Calculated properties

With r2SCAN, we obtain for Ag3Ga8Y3 (Immm) a 4p-projected electron count per Ga site in the occupied bands of 2.3 and an occupied Ga 4p band centre relative to EF of -3.76 eV.
With r2SCAN, we obtain for Cu3Ga5La2 (P-4m2) a 4s-projected electron count per Ga site in the occupied bands of 1.1, an occupied Ga 4s band centre relative to EF of -6.47 eV, a 4p-projected electron count per Ga site in the occupied bands of 2.2 and an occupied Ga 4p band centre relative to EF of -3.13 eV.
Calculations on Ag2Ge4Sr3 (C2/m) with r2SCAN yield a 4d-projected electron count per Ag site in the occupied bands of 9.8, an occupied Ag 4d band centre relative to EF of -5.22 eV, a 4s-projected electron count per Ge site in the occupied bands of 1.6, an occupied Ge 4s band centre relative to EF of -8.47 eV, a 4p-projected electron count per Ge site in the occupied bands of 3.5 and an occupied Ge 4p band centre relative to EF of -2.34 eV.
With r2SCAN, we obtain for La4PdAl (P21/m) a 3p-projected electron count per Al site in the occupied bands of 2.0 and an occupied Al 3p band centre relative to EF of -1.33 eV.
With r2SCAN, we obtain for NbNi3 (Pmmn) a 4d-projected electron count per Nb site in the occupied bands of 4.4, an occupied Nb 4d band centre relative to EF of -3.23 eV, a 3d-projected electron count per Ni site in the occupied bands of 8.8 and an occupied Ni 3d band centre relative to EF of -2.22 eV.
Calculations on BaMg2N2 (I4/mmm) with r2SCAN yield a 5p-projected electron count per Ba site in the occupied bands of 6.0, a band center ε_5p − E_VBM of occupied Ba states of -13.04 eV, a 2p-projected electron count per N site in the occupied bands of 5.0 and a band center ε_2p − E_VBM of occupied N states of -1.40 eV.
With r2SCAN, we obtain for Ca9HIn4 (I4/m) a 5s-projected electron count per In site in the occupied bands of 1.6, an occupied In 5s band centre relative to EF of -5.16 eV, a 5p-projected electron count per In site in the occupied bands of 3.6, an occupied In 5p band centre relative to EF of -1.02 eV, a 1s-projected electron count per H site in the occupied bands of 1.6 and an occupied H 1s band centre relative to EF of -4.70 eV.
Calculations on Y2Pt7Ga12 (P-6) with r2SCAN yield a 4d-projected electron count per Y site in the occupied bands of 1.9, an occupied Y 4d band centre relative to EF of -3.03 eV, a 5d-projected electron count per Pt site in the occupied bands of 8.9, an occupied Pt 5d band centre relative to EF of -4.19 eV, a 4s-projected electron count per Ga site in the occupied bands of 1.1 and an occupied Ga 4s band centre relative to EF of -7.32 eV.
Calculations on SrCa2PdN (P4/mmm) with r2SCAN yield a 4d-projected electron count per Pd site in the occupied bands of 9.8, an occupied Pd 4d band centre relative to EF of -2.39 eV, a 2p-projected electron count per N site in the occupied bands of 4.9 and an occupied N 2p band centre relative to EF of -1.99 eV.
With r2SCAN, we obtain for SrAgAuZn (R3m) a 4d-projected electron count per Ag site in the occupied bands of 9.9, an occupied Ag 4d band centre relative to EF of -5.21 eV, a 5d-projected electron count per Au site in the occupied bands of 9.8, an occupied Au 5d band centre relative to EF of -4.85 eV, a 3d-projected electron count per Zn site in the occupied bands of 10 and an occupied Zn 3d band centre relative to EF of -7.63 eV.
With r2SCAN, we obtain for CuHfNaSTe2 (Cmcm) a 3d-projected electron count per Cu site in the occupied bands of 9.7, a band center ε_3d − E_VBM of occupied Cu states of -2.88 eV, a 5d-projected electron count per Hf site in the occupied bands of 2.8, a 5s-projected electron count per Te site in the occupied bands of 1.8, a band center ε_5s − E_VBM of occupied Te states of -11.52 eV and a 5p-projected electron count per Te site in the occupied bands of 4.6.
Calculations on C19H13ClO (Pc) with r2SCAN+rVV10 yield a 3p-projected electron count per Cl site in the occupied bands of 5.1 and a band center ε_3p − E_VBM of occupied Cl states of -3.54 eV.
With r2SCAN, we obtain for Ca2GaPt2Zn3 (Cm) a 4p-projected electron count per Ga site in the occupied bands of 2.8 and an occupied Ga 4p band centre relative to EF of -2.89 eV.
Calculations on EuYSi2O7 (C2) with r2SCAN yield a 5d-projected electron count per Eu site in the occupied bands of 1.1, a band center ε_5d − E_VBM of occupied Eu states of -2.99 eV, a 4f-projected electron count per Eu site in the occupied bands of 6.2, a band center ε_4f − E_VBM of occupied Eu states of -0.85 eV, a 4d-projected electron count per Y site in the occupied bands of 1.1 and a band center ε_4d − E_VBM of occupied Y states of -2.98 eV.
Calculations on Ta3V2W4 (P-3m1) with r2SCAN yield a 5d-projected electron count per Ta site in the occupied bands of 4.1, an occupied Ta 5d band centre relative to EF of -2.13 eV, a 3d-projected electron count per V site in the occupied bands of 3.8, an occupied V 3d band centre relative to EF of -1.47 eV, a 5d-projected electron count per W site in the occupied bands of 5.0 and an occupied W 5d band centre relative to EF of -2.11 eV.
Calculations on Br2Sr (P4/n) with r2SCAN+rVV10 yield a 4p-projected electron count per Br site in the occupied bands of 5.8 and a band center ε_4p − E_VBM of occupied Br states of -1.35 eV.